Compound & Symmetry & Functional & Remark & Result \\
\hline
Ag2CuPO4 & P1 & r2SCAN + spin-orbit coupling & The undoped crystal's own electrons and holes change the coefficient by 10 μV/K or more up to 10¹⁹ per cm³ at 600 K and up to 10²⁰ at 900 K, and the second set's often at heavier doping and lower temperature too. Those values, of which some even have their sign reversed, hang on the gap, and on giving electrons and holes the same relaxation time. r2SCAN usually makes a gap too narrow. HSE06 gives these bands a gap of 1.60 eV & undoped carriers of each sign (600 K) 4e+17 per cm³; undoped carriers of each sign (900 K) 6.1e+18 per cm³ \\
Pt$_4$SrAs$_6$ & C2/c & r2SCAN + spin-orbit coupling & The undoped crystal's own electrons and holes change the coefficient by 10 μV/K or more up to 10¹⁹ per cm³ at 600 K and up to 10²⁰ at 900 K, and the second set's often at heavier doping and lower temperature too. Those values, of which some even have their sign reversed, hang on the gap, and on giving electrons and holes the same relaxation time. r2SCAN usually makes a gap too narrow. HSE06 gives these bands a gap of 0.49 eV & undoped carriers of each sign (300 K) 3.1e+16 per cm³; undoped carriers of each sign (600 K) 2.4e+18 per cm³; undoped carriers of each sign (900 K) 1.5e+19 per cm³ \\
Ga$_5$Yb & I4/mmm & r2SCAN + spin-orbit coupling & The undoped crystal's own electrons and holes change the coefficient by 10 μV/K or more up to 10²¹ per cm³ at 300 K, up to 10²¹ at 600 K and up to 10²¹ at 900 K, and the second set's often at heavier doping and lower temperature too. Those values, of which some even have their sign reversed, hang on the overlap, and on giving electrons and holes the same relaxation time. r2SCAN can close a real gap & undoped carriers of each sign (300 K) 3.3e+21 per cm³; undoped carriers of each sign (600 K) 3.4e+21 per cm³; undoped carriers of each sign (900 K) 3.7e+21 per cm³ \\
MoTe2 & P-6m2 & HSE06 + spin-orbit coupling & - & undoped carriers of each sign (600 K) 2e+15 per cm³; undoped carriers of each sign (900 K) 2e+17 per cm³ \\
Ba3Bi2MgO9 & P-3m1 & r2SCAN + spin-orbit coupling & The undoped crystal's own electrons and holes change the coefficient by 10 μV/K or more up to 10²¹ per cm³ at 300 K, up to 10²¹ at 600 K and up to 10²¹ at 900 K, and the second set's often at heavier doping and lower temperature too. Those values, of which some even have their sign reversed, hang on the overlap, and on giving electrons and holes the same relaxation time. r2SCAN can close a real gap. HSE06 gives these bands a gap of 0.74 eV & undoped carriers of each sign (300 K) 1.7e+19 per cm³; undoped carriers of each sign (600 K) 4.3e+19 per cm³; undoped carriers of each sign (900 K) 8e+19 per cm³ \\
ScAgTe$_2$ & P$\bar{3}$m1 & HSE06 + spin-orbit coupling & - & undoped carriers of each sign (300 K) 5e+14 per cm³; undoped carriers of each sign (600 K) 2.3e+17 per cm³; undoped carriers of each sign (900 K) 2.5e+18 per cm³ \\
CdCu$_2$GeTeS$_3$ & Cm & r2SCAN + spin-orbit coupling & The undoped crystal's own electrons and holes change the coefficient by 10 μV/K or more up to 10¹⁸ per cm³ at 600 K and up to 10¹⁹ at 900 K, and the second set's often at heavier doping and lower temperature too. Those values, of which some even have their sign reversed, hang on the gap, and on giving electrons and holes the same relaxation time. r2SCAN usually makes a gap too narrow. HSE06 gives these bands a gap of 1.17 eV & undoped carriers of each sign (300 K) 4.6e+14 per cm³; undoped carriers of each sign (600 K) 2.1e+17 per cm³; undoped carriers of each sign (900 K) 2.4e+18 per cm³ \\
Ti$_3$Bi$_4$O$_{12}$ & I4/mmm & r2SCAN + spin-orbit coupling & - & undoped carriers of each sign (900 K) 6.2e+15 per cm³ \\